Compound & Space group & Method & Result \\
\hline
Sc2PtZn2 & Cmmm & r²SCAN & absolute value of the nuclear quadrupole coupling constant of zinc 25.2 MHz; highest pure quadrupole resonance frequency of zinc 7.53 MHz \\
Tl2PuI4Br2 & C2/m & r²SCAN+rVV10 & magnitude of the spin contribution to the plutonium magnetic moment in the presence of SOC 3.91 Bohr magnetons; total spin magnetic moment with spin-orbit coupling 3.90 μB per formula unit \\